C, sheet, uniaxial strain ε_yy = -1%, y in-plane and ⊥ shortest lattice vector; GFN1-xTB (tight binding); softest optical mode frequency at q = 0 (negative if unstable) 762.9 cm⁻¹
YAl₂InN₄ (space group Pmm2); PET-OMat-S+D3(BJ) (machine-learned potential); softest optical mode frequency at q = 0 (negative if unstable) -228.1 cm⁻¹
PtSe2, sheet, on the lattice of ZrSe2; DFT-PBEsol; softest optical mode frequency at q = 0 (negative if unstable) 177.3 cm⁻¹
NaCrP₂S₇ (space group C2); DFT-PBE; softest optical mode frequency at q = 0 (negative if unstable) 29.42 cm⁻¹
ordered Ge₁.₅Si₁.₅N₄ (space group R3̄m); PET-OMat-S (machine-learned potential); softest optical mode frequency at q = 0 (negative if unstable) 144.0 cm⁻¹
InRuSn₄ (space group I4/mcm); SevenNet-l3i5 (machine-learned potential); softest optical mode frequency at q = 0 (negative if unstable) -30.76 cm⁻¹
Cs₄RhPtF₁₂ (space group P3̄m1); SevenNet-l3i5 (machine-learned potential); softest optical mode frequency at q = 0 (negative if unstable) 29.64 cm⁻¹
ordered Cd₀.₅Hg₀.₅Se (space group P3m1), uniaxial [11̄00] strain of +1.5%, laterally clamped; DFT-PBE; softest optical mode frequency at q = 0 (negative if unstable) 28.92 cm⁻¹
anatase TiO₂ (space group I4₁/amd), uniaxial [001] strain of -2.25%, laterally clamped; rev-vdW-DF2; softest optical mode frequency at q = 0 (negative if unstable) 134.0 cm⁻¹
BiTeCl, sheet; DFT-PBEsol; softest optical mode frequency at q = 0 (negative if unstable) 97.05 cm⁻¹
Pb₂SbNbO₆ (space group Pmm2); SevenNet-l3i5 (machine-learned potential); softest optical mode frequency at q = 0 (negative if unstable) -166.7 cm⁻¹
La₅YO₉ (space group R3); SevenNet-0 (machine-learned potential); softest optical mode frequency at q = 0 (negative if unstable) 62.36 cm⁻¹
MgCd₂PAs (space group P3m1); MACE-MPA-0 (machine-learned potential); softest optical mode frequency at q = 0 (negative if unstable) 67.11 cm⁻¹
BiCuSeO (space group P4/nmm); DFT-PBE; softest optical mode frequency at q = 0 (negative if unstable) 41.43 cm⁻¹
YIr₅ (space group P6/mmm); DFT-PBEsol; softest optical mode frequency at q = 0 (negative if unstable) -50.47 cm⁻¹
L10 TiGa, uniaxial [001] strain of +2.4%, laterally clamped; DFT-PBEsol; softest optical mode frequency at q = 0 (negative if unstable) 186.8 cm⁻¹
Fe₂RuPd₂Ni₃ (space group Pmm2); PET-OMat-S (machine-learned potential); softest optical mode frequency at q = 0 (negative if unstable) 119.8 cm⁻¹
Ba₂PbWO₆ (space group I4/m); PET-OMat-S (machine-learned potential); softest optical mode frequency at q = 0 (negative if unstable) -58.76 cm⁻¹
TlVO₃ (space group Pbcm); DFT-PBEsol; softest optical mode frequency at q = 0 (negative if unstable) 22.26 cm⁻¹
α-quartz SiO₂ (space group P3₁21), (0001)-plane biaxial strain: -0.5%; DFT-PBE; softest optical mode frequency at q = 0 (negative if unstable) 117.5 cm⁻¹
Ca₄InBi (space group P4mm); PET-MAD-S 1.6 (machine-learned potential); softest optical mode frequency at q = 0 (negative if unstable) 59.94 cm⁻¹
CoNiAs2 (space group P-3m1), -2.4% uniaxial strain along [11-20]; DFT-PBE; softest optical mode frequency at q = 0 (negative if unstable) 111.2 cm⁻¹
ordered Sn₀.₀₆₂₅Ge₀.₀₆₂₅Si₀.₈₇₅ (space group P4̄2m); PET-OMAD-S (machine-learned potential); softest optical mode frequency at q = 0 (negative if unstable) 75.76 cm⁻¹
KTlCl₂ (space group P3̄m1); DFT-PBEsol; softest optical mode frequency at q = 0 (negative if unstable) 42.67 cm⁻¹
wurtzite GaN (space group P6₃mc), (101̄0)-plane biaxial strain: +1.6%; Tersoff (force field); softest optical mode frequency at q = 0 (negative if unstable) 154.4 cm⁻¹
CoCu3 (space group P-6m2); MACE-MPA-0 (machine-learned potential); softest optical mode frequency at q = 0 (negative if unstable) 75.18 cm⁻¹
K₂CaZrO₄ (space group F4̄3m); MACE-MPA-0 (machine-learned potential); softest optical mode frequency at q = 0 (negative if unstable) -143.2 cm⁻¹
YGaN₂ (space group R3̄m), cell parameters taken from YInN₂; DFT-PBEsol; softest optical mode frequency at q = 0 (negative if unstable) -71.80 cm⁻¹
3C-SiC (space group F-43m), -2% biaxial strain in the (001) plane; SCAN; softest optical mode frequency at q = 0 (negative if unstable) 808.1 cm⁻¹
AgAuCuSn (space group P3m1); PET-MAD-S 1.6 (machine-learned potential); softest optical mode frequency at q = 0 (negative if unstable) 39.06 cm⁻¹
In₂NAs (space group R3m), (0001)-plane biaxial strain: -2%; DFT-PBE; softest optical mode frequency at q = 0 (negative if unstable) 52.26 cm⁻¹
ZrN (space group P6₃/mmc), (101̄0)-plane biaxial strain: +2.25%, cell clamped out of plane; DFT-PBE; softest optical mode frequency at q = 0 (negative if unstable) 148.1 cm⁻¹